Computed values

NiGe2O6 (Pnma) by r²SCAN → E_f -1.49 eV atom⁻¹